Crystal; Case; Functional; Remark; Energetically favored charge state with the Fermi level at the top of the valence band of amorphous InGaZnO4 [e]; q at EF = E_CBM of amorphous InGaZnO4 [e]
nitrogen substituting for oxygen near the interface of amorphous SiO2 on amorphous InGaZnO4; 2.5 Å from interface 1 in a-InGaZnO4, coordinated by 1 Ga, 1 In and 1 Zn; TASK; "one site in one model; shallow levels aren't counted; a nearby site is lower; a lower state of another sort isn't counted; includes a wider rearrangement of the stack; a more oxidized form may be more stable; its depth differs with its charge"; 5; -1